Computed values

The band of the C-C stretch of CH bonded to two C and Hf (the lower in wavenumber of 2 such; one mode per cell) at the reacting site after the step O-Hf(C5H5)(NMe2)2* → O-HfH(C5H5)(NMe2)* + MeN=CH2 (earlier: HfCp(NMe2)3 binds at O-H and loses NMe2 as HNMe2) on (101)-oriented alpha-cristobalite SiO₂ with 4.9 Q3 Si-OH surface sites per nm² (1.6 nm² cell) was studied in GGA-PBEsol (remark: not checked against measurements; the product may have lower forms), where its integrated IR absorption intensity per cell, polarised along the surface normal equals 0.4 km/mol.